Simulation summary

| formula | symmetry | system | theory | remark | surface formation energy [J/m^2] |
|---|---|---|---|---|---|
| MgRhIn(111) | P4₂/mmc | - | r²SCAN | - | 1.3 |
| FeO2 | P42/mnm | (100) surface | r²SCAN | - | 0.6 |
| Na₄Li₂O(011̄2) | P3̄m1 | - | r²SCAN | perhaps lowered by a distortion | 0.1 |
| Ca₃MgAlCO₂N(112̄0) | R3m | - | r²SCAN | - | 1.7 |
| Hf₂TaPt₆(100) | Cmcm | - | r²SCAN | - | 2.0 |
| KBaIn₂Nb₄O₁₂(112̄6) | R3̄m | - | r²SCAN | - | 0.7 |
| Ag₅Ta₃F₂₀(110) | Cmm2 | - | r²SCAN | perhaps lowered by a distortion | 0.2 |
| SrHg₃Ti₄O₁₂(100) | Im3̄ | - | r²SCAN | - | 1.6 |
| Zn(NO₂)F₃(213̄0) | P6₃/m | - | r2SCAN+rVV10 | perhaps lowered by a distortion | 0.3 |
| TaRuBi | F-43m | (311) surface | r2SCAN+rVV10 | may be polar | 2.0 |
| Mg₆Pd₃Sn(112̄) | C2/c | - | r²SCAN | - | 0.9 |
| Ca₄YO₅(001) | I4/m | - | r²SCAN | - | 0.7 |
| Hg₂PoSe(102) | I4̄2d | - | r2SCAN+rVV10 | perhaps lowered by a distortion | 0.2 |
| AgZn₂AlTe₄(110) | I4̄2m | - | r²SCAN | - | 0.3 |
| Ag2ZnSnS4 | I-42m | (001) surface | r²SCAN | - | 0.4 |
| LiGa₂(031) | Imma | - | r²SCAN | perhaps lowered by a distortion | 0.6 |
| Sc2Zr2GeO6(BO3)2 | C2 | (130) surface | r²SCAN | - | 1.2 |
| MgZnCl₄(001) | I4₁cd | - | r²SCAN | - | 0.2 |
| Be₂Mn₂Al₃Rh₅Se₁₆(100) | P2/m | - | r²SCAN | may be polar | 0.7 |
| Be₂AlF₇(101̄0) | P312 | - | r²SCAN | - | 0.7 |
| Hf₃ZrB₄N(111) | Pmmm | - | PBEsol | - | 2.6 |
| Si₂TeS₃(101̄) | C2 | - | r²SCAN | - | 0.6 |
| La2NiN2 | I4/mmm | (211) surface, no spin | r²SCAN | - | 1.1 |
| TiTaO3N | P212121 | (201) surface | r²SCAN | - | 1.4 |